DFT results

Formula & Symmetry & System & Method & Ionization potential [eV] \\
\hline
GeSe & - & sheet & DFT-LDA & 4.87 \\
AgCuGa$_2$O$_4$(11-20) surface & P-6m2 & film 4.5 angstroms in thickness & SCAN & 4.75 \\
rhombohedral Bi(11-20) surface & - & film 6.9 angstroms in thickness & GGA-PBE & 4.45 \\
2H-SiC & P63mc & (10-10) surface, 10.7 Å film, hydrogen-capped & GGA-PBE & 4.94 \\
GaAlN$_2$(11-20) surface & P3m1 & film 7.9 angstroms in thickness & vdW-DF & 5.73 \\
Ga$_6$P$_3$Sb$_2$As(100) surface & C2 & film 12.3 angstroms in thickness & GGA-PBE & 4.86 \\
InGaP$_2$(11-20) surface & P3m1 & film 6.0 angstroms in thickness & HSE06@PBE & 5.94 \\
Al$_2$AsSb(11-20) surface & R3m & film 4.2 angstroms in thickness & GGA-PBE & 5.37 \\
ordered In0.25Ga0.25Al0.5P(010) surface & Cm, no. 8 & 7.9 Å film & HSE06@PBE & 6.00 \\
Sc$_2$Se$_3$(010) surface & Pnma & film 7.6 angstroms in thickness & PW91 & 6.14 \\
orthorhombic MgSiN2 & Pna21 & (010) surface, 16.2 Å film & LAK & 5.71 \\
GeSe$_2$(110) surface & I-42d & film 15.0 angstroms in thickness & DFT-LDA & 6.31 \\
chalcopyrite CuAlSe$_2$(110) surface & - & film 3.9 angstroms in thickness & HSE03 & 6.39 \\
SiGeN$_2$O(100) surface & P2$_1$ & film 14.3 angstroms in thickness & r²SCAN & 6.99 \\
Mo2S3Se & C2/m & sheet, 2 layers & PBE+D3(BJ) & 5.66 \\
AlAs & - & (110) film, ca. 14 Å thick, outermost arsenic exchanged for phosphorus & GGA-PBEsol & 5.40 \\